DFT results

We ran DFT-r2SCAN on HfC2N4 (space group Pbcn) (T/K = 300) and found that its lattice thermal conductivity (a) is 3.7 W/(m K), its lattice thermal conductivity (b) is 1.9 W/(m K) and its lattice thermal conductivity (c) is 2.3 W/(m K).
We ran DFT-r2SCAN on CoW2 (space group I4/mcm) (remark: The state that began with all its spins parallel has lost its moments, and lies 2.5 meV per spin above this order in r2SCAN, which is far less than parallel spins do in the model. So its spins don't follow the model, and none of these values can be relied on) and found that its Neel temperature is 116 K, its mean field temperature is 178 K, its Curie Weiss temperature is -54 K and its slowest magnon speed is 32 km/s.